Simulation summary

amorphous In-Ga oxide (In:Ga = 1:2), O atom (neighbours Ga at 1.86 Å (which has 4 O), Ga at 1.87 Å (4 O), In at 2.29 Å (5 O)), defect-free, quenched sample 5, 1 eV broadening, energy scale calibrated to ZnO's measured peak by LAK with a full core hole on r2SCAN geometries (remark: not checked against measurements; a learned potential made the glass) → peak cross-section of the O K-edge absorption (1st of 3 peaks) 1.22 Mb, peak cross-section of the O K-edge absorption (2nd of 3 peaks) 0.70 Mb, peak cross-section of the O K-edge absorption (3rd of 3 peaks) 0.70 Mb
InGaZnO4 (amorphous, low density, 4.75 g/cm³), O atom (neighbours Ga at 1.83 Å (which has 4 O), Ga at 1.87 Å (4 O), In at 2.36 Å (6 O)), defect-free, quenched sample 8, rearranged to a lower form, 1 eV broadening, energy scale calibrated to ZnO's measured peak by r2SCAN with half a core hole (remark: not checked against measurements; a learned potential made the glass) → peak cross-section of the O K-edge absorption (1st of 3 peaks) 1.05 Mb, peak cross-section of the O K-edge absorption (2nd of 3 peaks) 0.76 Mb, peak cross-section of the O K-edge absorption (3rd of 3 peaks) 0.54 Mb
amorphous Ga2O3, O atom (neighbours Ga at 1.91 Å (which has 4 O), Ga at 1.93 Å (5 O), Ga at 2.24 Å (5 O), Ga at 2.27 Å (5 O); 1.55 Å from the defect) at an O vacancy (charge +2; the missing O was bonded to 3 Ga; nearest metals Ga at 1.7 Å, Ga at 2.0 Å, Ga at 2.8 Å, Ga at 3.3 Å and Ga at 3.3 Å), 1 eV broadening, energy scale calibrated to ZnO's measured peak by LAK with a full core hole on r2SCAN geometries (remark: not checked against measurements; a learned potential made the glass; includes a lasting rearrangement of the glass) → peak cross-section of the O K-edge absorption (1st of 2 peaks) 1.44 Mb, peak cross-section of the O K-edge absorption (2nd of 2 peaks) 0.91 Mb
non-crystalline In–Ga–Zn oxide with [In]:[Ga]:[Zn] = 2:1:3, O atom (neighbours Ga at 1.89 Å (which has 4 O), Zn at 1.95 Å (5 O), Zn at 1.96 Å (4 O), In at 2.18 Å (6 O)), defect-free, quenched sample 4, 1 eV broadening, energy scale calibrated to ZnO's measured peak by LAK with a full core hole on r2SCAN geometries (remark: not checked against measurements; a learned potential made the glass) → peak cross-section of the O K-edge absorption (1st of 2 peaks) 1.10 Mb, peak cross-section of the O K-edge absorption (2nd of 2 peaks) 0.91 Mb
amorphous In-Ga-O with In:Ga = 1:1, O atom (neighbours In at 2.04 Å (which has 5 O), In at 2.07 Å (5 O), In at 2.10 Å (5 O); 2.58 Å from the defect) at an O vacancy (charge +2; the missing O was bonded to 3 In and 1 Ga; nearest metals In at 2.4 Å, In at 2.5 Å, Ga at 2.7 Å, In at 2.7 Å and Ga at 3.2 Å), 1 eV broadening, energy scale calibrated to ZnO's measured peak by r2SCAN with half a core hole (remark: not checked against measurements; a learned potential made the glass; the structure isn't a minimum in HSE06) → peak cross-section of the O K-edge absorption (1st of 4 peaks) 0.94 Mb, peak cross-section of the O K-edge absorption (2nd of 4 peaks) 0.83 Mb, peak cross-section of the O K-edge absorption (3rd of 4 peaks) 0.98 Mb, peak cross-section of the O K-edge absorption (4th of 4 peaks) 0.51 Mb
amorphous Ga-Zn-O with Ga:Zn = 1:1, O atom (neighbours Ga at 1.86 Å (which has 4 O), Ga at 1.87 Å (4 O), Zn at 1.99 Å (4 O)), defect-free, quenched sample 8, rearranged to a lower form, 1 eV broadening, energy scale calibrated to ZnO's measured peak by r2SCAN with a full core hole (remark: not checked against measurements; a learned potential made the glass) → peak cross-section of the O K-edge absorption (1st of 4 peaks) 1.00 Mb, peak cross-section of the O K-edge absorption (2nd of 4 peaks) 1.00 Mb, peak cross-section of the O K-edge absorption (3rd of 4 peaks) 0.99 Mb, peak cross-section of the O K-edge absorption (4th of 4 peaks) 0.48 Mb
non-crystalline In–Ga–Zn oxide with [In]:[Ga]:[Zn] = 3:2:1, O atom (neighbours Ga at 1.84 Å (which has 4 O), Zn at 1.96 Å (4 O), In at 2.04 Å (4 O); 2.72 Å from the defect) at an O vacancy (charge +2; the missing O was bonded to 2 In and 1 Zn; nearest metals In at 2.3 Å, In at 2.6 Å, Zn at 2.8 Å, Ga at 2.9 Å and Ga at 3.4 Å), 1 eV broadening, energy scale calibrated to ZnO's measured peak by LAK with a full core hole on r2SCAN geometries (remark: not checked against measurements; a learned potential made the glass) → peak cross-section of the O K-edge absorption (1st of 3 peaks) 1.04 Mb, peak cross-section of the O K-edge absorption (2nd of 3 peaks) 0.88 Mb, peak cross-section of the O K-edge absorption (3rd of 3 peaks) 0.47 Mb
non-crystalline In–Ga–Zn oxide with [In]:[Ga]:[Zn] = 4:1:1, O atom (neighbours Ga at 1.84 Å (which has 5 O), In at 2.09 Å (5 O), In at 2.17 Å (6 O)), defect-free, quenched sample 6, 1 eV broadening, energy scale calibrated to ZnO's measured peak by LAK with a full core hole on r2SCAN geometries (remark: not checked against measurements; a learned potential made the glass) → peak cross-section of the O K-edge absorption (1st of 2 peaks) 1.21 Mb, peak cross-section of the O K-edge absorption (2nd of 2 peaks) 0.70 Mb
amorphous Ga-Zn oxide (Ga:Zn = 2:1), O atom (neighbours Ga at 1.85 Å (which has 5 O), Ga at 1.94 Å (5 O), Ga at 1.97 Å (5 O)), defect-free, quenched sample 2, 1 eV broadening, energy scale calibrated to ZnO's measured peak by r2SCAN with half a core hole (remark: not checked against measurements; a learned potential made the glass) → peak cross-section of the O K-edge absorption (1st of 3 peaks) 1.11 Mb, peak cross-section of the O K-edge absorption (2nd of 3 peaks) 0.78 Mb, peak cross-section of the O K-edge absorption (3rd of 3 peaks) 0.82 Mb
amorphous In-Zn-O with In:Zn = 2:1, O atom (neighbours In at 2.17 Å (which has 5 O), In at 2.18 Å (6 O), In at 2.20 Å (6 O), In at 2.26 Å (6 O)), defect-free, quenched sample 4, 1 eV broadening, energy scale calibrated to ZnO's measured peak by LAK with a full core hole on r2SCAN geometries (remark: not checked against measurements; a learned potential made the glass) → peak cross-section of the O K-edge absorption (1st of 3 peaks) 1.00 Mb, peak cross-section of the O K-edge absorption (2nd of 3 peaks) 0.73 Mb, peak cross-section of the O K-edge absorption (3rd of 3 peaks) 0.35 Mb
amorphous Ga-Zn-O with Ga:Zn = 1:2, O atom (neighbours Zn at 1.88 Å (which has 4 O), Zn at 1.89 Å (3 O), Zn at 1.91 Å (4 O); 3.21 Å from the defect) at an O vacancy (charge 0; the missing O was bonded to 1 Ga and 3 Zn; nearest metals Zn at 1.6 Å, Zn at 1.7 Å, Ga at 1.8 Å, Zn at 2.3 Å and Zn at 3.5 Å), 1 eV broadening, energy scale calibrated to ZnO's measured peak by r2SCAN with half a core hole (remark: not checked against measurements; a learned potential made the glass) → peak cross-section of the O K-edge absorption (1st of 4 peaks) 0.89 Mb, peak cross-section of the O K-edge absorption (2nd of 4 peaks) 0.92 Mb, peak cross-section of the O K-edge absorption (3rd of 4 peaks) 0.91 Mb, peak cross-section of the O K-edge absorption (4th of 4 peaks) 0.62 Mb
amorphous In-Zn-O with In:Zn = 5:1, O atom (neighbours In at 2.02 Å (which has 4 O), In at 2.12 Å (6 O), In at 2.18 Å (6 O)), defect-free, quenched sample 1, 1 eV broadening, energy scale calibrated to ZnO's measured peak by r2SCAN with a full core hole (remark: not checked against measurements; a learned potential made the glass) → peak cross-section of the O K-edge absorption (1st of 2 peaks) 0.89 Mb, peak cross-section of the O K-edge absorption (2nd of 2 peaks) 0.80 Mb
amorphous In-Zn oxide (In:Zn = 1:5), O atom (neighbours Zn at 1.98 Å (which has 4 O), Zn at 2.00 Å (4 O), In at 2.08 Å (5 O), In at 2.29 Å (6 O)), defect-free, quenched sample 5, 1 eV broadening, energy scale calibrated to ZnO's measured peak by r2SCAN with half a core hole (remark: not checked against measurements; a learned potential made the glass) → peak cross-section of the O K-edge absorption (1st of 2 peaks) 0.85 Mb, peak cross-section of the O K-edge absorption (2nd of 2 peaks) 1.26 Mb
amorphous In-Ga-Zn oxide (In:Ga:Zn = 1:4:1), O atom (neighbours Ga at 1.80 Å (which has 4 O), Ga at 1.94 Å (4 O), Zn at 1.97 Å (5 O)), defect-free, quenched sample 2, 1 eV broadening, energy scale calibrated to ZnO's measured peak by r2SCAN with a full core hole (remark: not checked against measurements; a learned potential made the glass) → peak cross-section of the O K-edge absorption (1st of 4 peaks) 1.03 Mb, peak cross-section of the O K-edge absorption (2nd of 4 peaks) 0.76 Mb, peak cross-section of the O K-edge absorption (3rd of 4 peaks) 0.89 Mb, peak cross-section of the O K-edge absorption (4th of 4 peaks) 0.41 Mb
amorphous In-Zn oxide (In:Zn = 1:2), mean spectrum of 8 random O atoms, defect-free, quenched sample 5, 1 eV broadening, energy scale calibrated to ZnO's measured peak by r2SCAN with half a core hole (remark: not checked against measurements; a learned potential made the glass) → peak cross-section of the O K-edge absorption (1st of 2 peaks) 0.88 Mb, peak cross-section of the O K-edge absorption (2nd of 2 peaks) 0.93 Mb
amorphous Ga-Zn-O with Ga:Zn = 5:1, O atom (neighbours Ga at 1.87 Å (which has 4 O), Ga at 1.96 Å (5 O), Ga at 2.00 Å (4 O), Ga at 2.25 Å (5 O); 2.92 Å from the defect) at an O vacancy (charge +2; the missing O was bonded to 3 Ga; nearest metals Ga at 2.3 Å, Ga at 2.3 Å, Ga at 2.9 Å, Ga at 3.0 Å and Zn at 3.3 Å), 1 eV broadening, energy scale calibrated to ZnO's measured peak by r2SCAN with a full core hole (remark: not checked against measurements; a learned potential made the glass; includes a lasting rearrangement of the glass) → peak cross-section of the O K-edge absorption (1st of 2 peaks) 1.10 Mb, peak cross-section of the O K-edge absorption (2nd of 2 peaks) 0.78 Mb
non-crystalline In–Ga–Zn oxide with [In]:[Ga]:[Zn] = 5:1:6, O atom (neighbours In at 2.08 Å (which has 5 O), In at 2.21 Å (5 O), Zn at 2.22 Å (6 O), In at 2.40 Å (5 O)), defect-free, quenched sample 7, 1 eV broadening, energy scale calibrated to ZnO's measured peak by LAK with a full core hole on r2SCAN geometries (remark: not checked against measurements; a learned potential made the glass) → peak cross-section of the O K-edge absorption (1st of 3 peaks) 1.12 Mb, peak cross-section of the O K-edge absorption (2nd of 3 peaks) 0.64 Mb, peak cross-section of the O K-edge absorption (3rd of 3 peaks) 0.81 Mb
non-crystalline In–Ga–Zn oxide with [In]:[Ga]:[Zn] = 1:3:2, O atom (neighbours Ga at 1.85 Å (which has 4 O), Ga at 1.90 Å (4 O), Zn at 1.92 Å (4 O); 2.28 Å from the defect) at an O vacancy (charge 0; the missing O was bonded to 1 In, 1 Ga and 2 Zn; nearest metals In at 1.5 Å, Zn at 1.8 Å, Ga at 2.0 Å, Zn at 2.5 Å and Ga at 3.6 Å), 1 eV broadening, energy scale calibrated to ZnO's measured peak by LAK with a full core hole on r2SCAN geometries (remark: not checked against measurements; a learned potential made the glass) → peak cross-section of the O K-edge absorption (1st of 3 peaks) 0.99 Mb, peak cross-section of the O K-edge absorption (2nd of 3 peaks) 0.96 Mb, peak cross-section of the O K-edge absorption (3rd of 3 peaks) 0.58 Mb
non-crystalline In–Ga–Zn oxide with [In]:[Ga]:[Zn] = 1:1:4, O atom (neighbours Ga at 1.85 Å (which has 4 O), Zn at 1.93 Å (5 O), Zn at 1.93 Å (4 O)), defect-free, quenched sample 5, 1 eV broadening, energy scale calibrated to ZnO's measured peak by LAK with a full core hole on r2SCAN geometries (remark: not checked against measurements; a learned potential made the glass) → peak cross-section of the O K-edge absorption (1st of 3 peaks) 1.09 Mb, peak cross-section of the O K-edge absorption (2nd of 3 peaks) 0.50 Mb, peak cross-section of the O K-edge absorption (3rd of 3 peaks) 0.37 Mb
amorphous Ga-Zn-O with Ga:Zn = 1:5, O atom (neighbours Ga at 1.88 Å (which has 4 O), Zn at 2.01 Å (4 O), Zn at 2.06 Å (4 O), Zn at 2.17 Å (4 O)), defect-free, quenched sample 1, 1 eV broadening, energy scale calibrated to ZnO's measured peak by r2SCAN with half a core hole (remark: not checked against measurements; a learned potential made the glass) → peak cross-section of the O K-edge absorption (1st of 2 peaks) 1.20 Mb, peak cross-section of the O K-edge absorption (2nd of 2 peaks) 0.38 Mb
non-crystalline In–Ga–Zn oxide with [In]:[Ga]:[Zn] = 1:3:6, O atom (neighbours Ga at 1.85 Å (which has 5 O), Zn at 1.93 Å (4 O), Ga at 1.96 Å (5 O)), defect-free, quenched sample 5, 1 eV broadening, energy scale calibrated to ZnO's measured peak by r2SCAN with a full core hole (remark: not checked against measurements; a learned potential made the glass) → peak cross-section of the O K-edge absorption (1st of 4 peaks) 0.83 Mb, peak cross-section of the O K-edge absorption (2nd of 4 peaks) 0.85 Mb, peak cross-section of the O K-edge absorption (3rd of 4 peaks) 0.85 Mb, peak cross-section of the O K-edge absorption (4th of 4 peaks) 0.37 Mb
non-crystalline In–Ga–Zn oxide with [In]:[Ga]:[Zn] = 2:2:1, O atom (neighbours Ga at 1.96 Å (which has 4 O), Zn at 2.01 Å (4 O), Zn at 2.09 Å (4 O), In at 2.14 Å (5 O)), defect-free, quenched sample 5, 1 eV broadening, energy scale calibrated to ZnO's measured peak by r2SCAN with a full core hole (remark: not checked against measurements; a learned potential made the glass) → peak cross-section of the O K-edge absorption (1st of 3 peaks) 1.51 Mb, peak cross-section of the O K-edge absorption (2nd of 3 peaks) 0.87 Mb, peak cross-section of the O K-edge absorption (3rd of 3 peaks) 0.36 Mb
non-crystalline In–Ga–Zn oxide with [In]:[Ga]:[Zn] = 2:3:1, O atom (neighbours Ga at 1.96 Å (which has 5 O), In at 2.05 Å (5 O), In at 2.09 Å (6 O)), defect-free, quenched sample 2, 1 eV broadening, energy scale calibrated to ZnO's measured peak by LAK with a full core hole on r2SCAN geometries (remark: not checked against measurements; a learned potential made the glass) → peak cross-section of the O K-edge absorption (1st of 4 peaks) 0.79 Mb, peak cross-section of the O K-edge absorption (2nd of 4 peaks) 0.86 Mb, peak cross-section of the O K-edge absorption (3rd of 4 peaks) 0.75 Mb, peak cross-section of the O K-edge absorption (4th of 4 peaks) 0.40 Mb
non-crystalline In–Ga–Zn oxide with [In]:[Ga]:[Zn] = 2:1:2, O atom (neighbours Ga at 1.91 Å (which has 5 O), Zn at 1.97 Å (4 O), Zn at 2.01 Å (5 O), Zn at 2.06 Å (4 O)), defect-free, quenched sample 5, 1 eV broadening, energy scale calibrated to ZnO's measured peak by LAK with a full core hole on r2SCAN geometries (remark: not checked against measurements; a learned potential made the glass) → peak cross-section of the O K-edge absorption (1st of 3 peaks) 1.07 Mb, peak cross-section of the O K-edge absorption (2nd of 3 peaks) 0.67 Mb, peak cross-section of the O K-edge absorption (3rd of 3 peaks) 0.52 Mb
amorphous In-Ga-O with In:Ga = 3:1, O atom (neighbours In at 2.05 Å (which has 5 O), In at 2.06 Å (5 O), In at 2.10 Å (6 O)), defect-free, quenched sample 7, 1 eV broadening, energy scale calibrated to ZnO's measured peak by r2SCAN with a full core hole (remark: not checked against measurements; a learned potential made the glass) → peak cross-section of the O K-edge absorption (1st of 4 peaks) 0.95 Mb, peak cross-section of the O K-edge absorption (2nd of 4 peaks) 0.56 Mb, peak cross-section of the O K-edge absorption (3rd of 4 peaks) 0.76 Mb, peak cross-section of the O K-edge absorption (4th of 4 peaks) 0.39 Mb
amorphous In-Ga-O with In:Ga = 1:5, O atom (neighbours Ga at 1.77 Å (which has 4 O), Ga at 1.80 Å (4 O); 2.2 Å from the defect) at an O vacancy (charge +2; the missing O was bonded to 1 In and 2 Ga; nearest metals Ga at 2.0 Å, In at 2.4 Å, Ga at 2.5 Å, Ga at 3.4 Å and Ga at 3.7 Å), 1 eV broadening, energy scale calibrated to ZnO's measured peak by r2SCAN with half a core hole (remark: not checked against measurements; a learned potential made the glass; the structure isn't a minimum in HSE06; includes a lasting rearrangement of the glass) → peak cross-section of the O K-edge absorption (1st of 4 peaks) 0.88 Mb, peak cross-section of the O K-edge absorption (2nd of 4 peaks) 0.91 Mb, peak cross-section of the O K-edge absorption (3rd of 4 peaks) 0.72 Mb, peak cross-section of the O K-edge absorption (4th of 4 peaks) 0.57 Mb